DFT results

Task: estimate the r²SCAN+rVV10 result for a surface Hf atom (bonded to 6 O, and to F of the adsorbate; 3.7 Å below the adsorbate-free surface's top heavy atom) beside intact adsorbed SiF4 on a-HfO2 with F coverage of 6.7 nm⁻² (coverage 0.84 per nm²) (remark: one small patch, and a learned potential made the glass; the surface is metastable, as it has a lower form; a bond of the surface opens).
Answer: shortest bond length Hf-O 2.01 Å, longest bond length Hf-O 2.30 Å and bond length Hf-F (to the adsorbate) 2.52 Å